Simulation summary

1. BiZn2Mn2GaTe4 in Pmn21: r²SCAN+rVV10 calculated band gap 1.07 eV
2. Ca2RuO5 in Pna21: r2SCAN meta-GGA calculated band gap 0.54 eV